PBEsol+SOC run on Gd3Na2InS6 (space group C2/m) finished: maximum local spin moment = 6.729 μB, max. abs. orbital moment on a single atom = 0.040 μB
rVV10 run on ordered ZrSe0.75S1.25 (space group Cm, monoclinic) finished: m_e* = 0.58 m0
DFT (r2SCAN) run on LuTi2AlGa3 (space group Fmm2, orthorhombic) finished: density of states within about 0.4 eV of the Fermi energy = 0.741 states/eV per atom, highest Γ-point phonon frequency of the simulation cell = 365.1 cm^-1, alloy formation enthalpy from the I4/mmm parent compounds LuTi2Ga4 and LuTi2Al4 = -2.855 meV per atom
DFT (r2SCAN) run on Sc4La3BiO12 (space group P1, triclinic), biaxially strained by +2% in the (001) plane, cell otherwise fixed finished: mean biaxial stress (tension positive) = 5.440 GPa
GW (G₀W₀@PBEsol) run on KLiSe (space group P4/nmm, tetragonal), 4.5 GPa finished: calculated band gap = 4.79 eV
DFT (r2SCAN) run on Cs2Hg2Br2I3Cl (space group Pm, monoclinic) finished: highest Γ-point phonon frequency of the simulation cell = 239.4 cm^-1
DFT-PBEsol run on MgZnSeTe (space group Cc) finished: mean atomic volume = 27.2 Å³/atom
PET-OMAD-S (machine-learned potential) run on ZrSi2C3 (space group I-4m2, tetragonal) (remark: without LO-TO splitting) finished: highest optical phonon frequency at Γ = 781 cm^-1